Simulation summary

LAK on r²SCAN geometries predicts that a Zn atom (bonded to 4 O; 3.34 Å from the defect) at an O vacancy (charge +2; the missing O was bonded to 4 Zn; nearest metals Zn at 2.2 Å, Zn at 2.6 Å, Zn at 2.8 Å, Ga at 3.1 Å and Zn at 3.3 Å) in amorphous Ga-Zn-O with Ga:Zn = 1:2 (remark: such values missed their lab check; a learned potential made the glass; includes a lasting rearrangement of the glass) has a QCC C_Q for Zn-67 of 18.4 MHz.

HSE06 on r²SCAN geometries gives a Zn atom (bonded to 4 O at 1.92 to 2.17 Å) in amorphous In-Zn-O with In:Zn = 1:5 (sample 4, generated by quenching, no defect introduced) (remark: such values missed their lab check; a learned potential made the glass) a QCC C_Q for Zn-67 of 33.3 MHz.

DFT-r2SCAN gives a Zn atom (with a share of the trapped electrons; neighbours O at 1.87, 2.04 and 2.07 Å; nearest metal Zn at 2.41 Å; 1.91 Å from the defect) at an O vacancy with one H 2.9 Å away (charge -1; as H on metal; the missing O was bonded to 1 In and 3 Zn; the metals nearest to the vacant site are Zn at 1.5 Å, Zn at 1.6 Å, Zn at 1.9 Å, In at 2.7 Å and In at 2.9 Å) in amorphous In-Zn-O with In:Zn = 1:2 (remark: such values missed their lab check; a learned potential made the glass; metals trap two of the electrons, and in HSE06 such forms are almost never as stable as charge +1) a QCC C_Q for Zn-67 of -24.2 MHz and a quadrupolar asymmetry parameter ηQ of 0.63.